{"formula": "amorphous In-Ga-Zn oxide (In:Ga:Zn = 2:1:3)", "case": "Zn atom (neighbours O at 1.95, 1.96, 1.99 and 2.13 Å; nearest metal Ga at 2.80 Å), defect-free, quenched sample 5", "xc": "LAK ΔSCF on r2SCAN geometries", "remark": "not checked against measurements; a learned potential made the glass", "core-level Zn 2p binding-energy shift (relative to its element's mean in the defect-free film) [eV]": 0.33}
{"formula": "clean Ru(0001)", "case": "band of the up-and-down vibration of H bonded to three Ru (one mode per cell) at the reacting site before the step Et* + H* → C2H6 (earlier: C2H6 dissociates at a bond to H), 1.0 nm² surface cell", "xc": "r2SCAN+rVV10", "remark": "not checked against measurements", "infrared intensity (per cell, field normal to the surface) [km/mol]": 0.1}
{"formula": "cluster of 2 gold atoms on hydroxylated monoclinic HfO2(-111) with terminal and bridging OH densities of 2.3 and 2.3 per nm²", "case": "unreacted on the surface", "xc": "rev-vdW-DF2", "remark": "the same calculation in r2SCAN+rVV10 missed its lab check", "energy of the heaped or upright form less the flat-lying form [eV]": 0.49}
{"formula": "Ta at the Σ9 symmetric tilt GB in fcc Rh with boundary plane (114) and tilt axis [1-10]", "case": "with 0.82 solute atoms per square nanometre", "xc": "RPBE", "remark": "the same calculation in r2SCAN missed its lab check", "segregation energy from its most stable site in bulk Rh (negative if bound) (most stable site) [eV]": -0.36}
{"formula": "Si3H8* on CsCl-structured RuSi(110), Ru/Si-terminated, precovered with 14.4 Si nm⁻²", "case": "supercell area of 0.97 nm²", "xc": "optB88-vdW//rev-vdW-DF2", "remark": "the same calculation in rev-vdW-DF2 missed its lab check on clean surfaces", "adsorption energy (negative if bound) [eV]": -0.64}
{"formula": "initially bare cubic TaN(100), then modified (added O: 10.4 per nm²)", "case": "recoil ejection of O from the surface, momentum imparted along the outward normal to the topmost atom, O, held to the surface by 2 O-Ta bonds, 0.77 nm² surface cell at 0 K", "xc": "PBEsol on r2SCAN geometries", "remark": "not checked against measurements", "frozen-atom removal energy (to take neutral O far away with every atom frozen) [eV]": 9.17}
{"formula": "Ti72N18O10 as a non-crystalline solid", "case": "melt-quenched, frozen ions", "xc": "PBEsol + Kubo-Greenwood", "remark": "the same calculation in r2SCAN missed its lab check on glasses; a learned potential made the glass", "residual resistivity [μΩ cm]": 194}
{"formula": "aniline adsorbed on fluorinated α-Al2O3(1-102), with 8.2 terminal F and 8.2 bridging F per nm²", "case": "associative (non-dissociative) adsorption at 0.82 nm⁻²", "xc": "r2SCAN+rVV10", "remark": "the surface is metastable, as it has a lower form; a bond of the surface opens", "net Bader charge on the adsorbate [e]": 0.09, "vacuum level shift on adsorption [eV]": -1.89}
{"formula": "isolated slab with 6 metal-atom layers built from bulk ferroelectric Pca21 Hf0.5Zr0.5O2 in the (111) orientation", "case": "polar axis c, Hf and Zr in alternate planes, with 1 × (OH⁻ added on the positive face and H⁺ added on the negative face), doped with 2 La for Hf and 1 O vacancy per 45 Å² cell, dopants in the outermost cation layer at the polarization's positive face", "xc": "r2SCAN+rVV10", "remark": "not checked against measurements", "mean effective coordination number of La": 6.05, "mean bond length of La [Å]": 2.405, "mean Bader charge of La [e]": 2.15, "shortest distance from La to La [Å]": 3.61, "shortest distance from La to O vacancy [Å]": 1.58, "mean change in the bond vectors far from the dopants [Å]": 0.00}
{"formula": "amorphous InGaZnO_x (In/Ga/Zn molar ratio 1/2/1)", "case": "In atom (bonded to 4 O; to 5 O without the defect; 2.75 Å from the defect) at an O vacancy (charge +2; the missing O was bonded to 1 In, 1 Ga and 1 Zn; nearest metals Zn at 2.5 Å, In at 2.8 Å, Ga at 2.9 Å, Ga at 3.2 Å and Zn at 3.3 Å)", "xc": "r2SCAN", "remark": "not checked against measurements; a learned potential made the glass; without the cell's charged background, about 0.2 eV higher per unit of positive charge; with the core hole its sign may differ", "initial-state In 1s binding-energy shift (relative to its element's mean in the defect-free film) [eV]": 0.72, "initial-state In 1s binding-energy shift (relative to the same atom without the defect) [eV]": 0.51}
{"formula": "bare rutile-phase TiO2 (110) substrate", "case": "surface Ti atom (bonded to 5 O, and to O of the adsorbate; 1.0 Å below the adsorbate-free surface's top heavy atom) beside the adsorbed product of the step MeOH → OMe* + H* (MeOH dissociates at a bond to H), surface concentration Γ = 0.87 nm⁻²", "xc": "r2SCAN on r2SCAN+rVV10 geometries", "remark": "the product may have lower forms; less sure, as electrons probably drifted into a level that the hole pulls down", "Bader charge of Ti (with the core hole, counting its charge) [e]": 2.10}
{"formula": "MgZn7Se8", "sg": "#216", "case": "Si replacing Se (Si(Se)), ordered alloy, 16e site, 4 Zn neighbours at a mean 2.47 Å", "xc": "DD-RSH-CAM", "zero phonon line (hole capture at charge -1) [eV]": 1.65, "relaxation energy (hole capture at charge -1) [eV]": 0.42, "mean phonon energy (hole capture at charge -1) [meV]": 25, "lower bound on the Huang Rhys factor (hole capture at charge -1)": 16.8, "classical barrier to nonradiative capture (hole capture at charge -1) [eV]": 0.88, "emission peak if radiative (hole capture at charge -1) [eV]": 1.22}
{"formula": "α-cristobalite SiO2(101) with 4.9 single silanols per nm²", "case": "band of the O-H stretch of hydrogen-bonded OH bonded to Si (one mode per cell) at the reacting site after the step O-H* + Ir(EtCp)(cod) → O-Ir(cod)* + EtCpH (cod = 1,5-cyclooctadiene), 1.6 nm² cell", "xc": "r2SCAN+rVV10", "remark": "the product may have lower forms", "mean length of the stretching bonds [Å]": 0.977, "Cartesian force constant between the bond's two atoms (along the bond) [eV/Å²]": 43.2, "hydrogen-bond length from H to O [Å]": 2.07}
{"formula": "the gas-phase abstraction Pt(CH3)2(cod) + NH2 → Pt(CH2)(CH3)(cod) + NH3", "case": "cod: 1,5-cyclooctadiene", "xc": "PW6B95-D3(BJ)//ωB97X-D3(BJ)", "remark": "the same calculation in ωB97M-V missed its lab check on transition metals' reaction enthalpies", "reaction enthalpy at 298 K [kJ/mol]": -43.5}
{"formula": "As2Se3", "sg": "#12", "case": "Nb replacing As (Nb(As)), 4i Wyckoff site, 6 Se neighbours, mean distance 2.68 Å, most favourable growth conditions, Δμ_Nb = -2.63 eV and Δμ_As = -0.01 eV relative to the elemental phases", "xc": "r2SCAN+rVV10 with HSE06 band edges", "remark": "not checked against measurements", "formation energy with Fermi level at valence band top (charge +2) [eV]": -0.32, "formation energy with Fermi level at valence band top (charge +1) [eV]": 0.32, "formation energy with Fermi level at valence band top (charge 0) [eV]": 0.99, "formation energy with Fermi level at valence band top (charge -1) [eV]": 1.79, "formation energy with Fermi level at valence band top (charge -2) [eV]": 2.66, "formation energy with Fermi level at valence band top (charge -3) [eV]": 3.72}
{"formula": "TiCl3 adsorbed on the Si/Ti-terminated Ti5Si3(0001) surface", "xc": "r2SCAN+rVV10//rev-vdW-DF2", "remark": "the same calculation in rev-vdW-DF2 missed its lab check on binding energies; run without spin, with rev-vdW-DF2's change with spin added; the program warned about an electronic state", "harmonic free energy of adsorption at 10 Pa (200 °C) [eV]": -2.95, "harmonic free energy of adsorption at 10 Pa (300 °C) [eV]": -2.67, "harmonic free energy of adsorption at 10 Pa (400 °C) [eV]": -2.40}